DFT results

Crystal; Space group; System; Method; Remark; Result
YHBrI; P63mc; S substituting for Br, 1 in 8; r2SCAN+D3(BJ); doubtful: the moment doesn't fit the electron count, so bands are partly filled on this k-mesh; "net spin magnetic moment per cell 0.889 Bohr magnetons; largest on-site spin moment 0.235 Bohr magnetons"
KRb4H5; R-3m; Ba_Rb defect (site 2 of 2), 1 in 12; r2SCAN; -; "cell parameter a 4.203 Å; unit-cell parameter c 51.26 Å; doped-site bond distance d_avg, averaged over the 6 nearest neighbours 2.766 Å; per-atom volume change ΔV/V0 0.106 %"
(11-20)-oriented RuLa2Si surface; R3m; 10.4 Å film; r2SCAN; -; surface energy γ 0.95 J/m²
Ni2Cu; I41/amd; -; r2SCAN+rVV10; -; "density of states N(E) averaged over approximately EF ± 0.4 eV 0.979 states/eV per atom; spin polarisation of the electronic states near the Fermi level -65.98 %; largest on-site spin moment 0.663 Bohr magnetons"
Ga4P2SbAs; Pm; -; HSE06; -; formation energy -0.38 eV per atom
(001)-oriented Ir2Zr surface; I4_1/amd; 6.2 Å film; r2SCAN+SOC; doubtful: it includes the strain energy of another functional's geometry; surface energy γ 2.54 J/m²
Li2Cu2TeO6; C2/m; Cd substituting for Li, 1 in 8; MACE-MPA-0 (machine-learned potential); -; ΔE_sub 1.80 eV
YPdAl; Pnma; neutral N interstitial, 24-atom cell, from the pure elements; optB88-vdW; doubtful: it includes the strain energy of another functional's geometry; defect formation enthalpy ΔHf -1.34 eV
Rb2ZrBr6; I4/m; neutral Br vacancy (5-fold site), 36-atom cell; LDA; -; "net spin magnetic moment per cell 0.998 Bohr magnetons; largest on-site spin moment 0.284 Bohr magnetons"
GaIn2P3; Pmm2; V_Ga^{×} defect, 24-atom cell; HSE06; -; computed occupied-unoccupied gap 0.000 eV
VInCsCl6; P312; -; LDA; not the ground state; CBM effective mass 0.80 m₀
AlAg7; P4/mmm; V_Ag^{×} defect (site 3 of 4), 32-atom cell; r2SCAN+rVV10; doubtful; density of states N(E) averaged over approximately EF ± 0.4 eV 0.296 states/eV per atom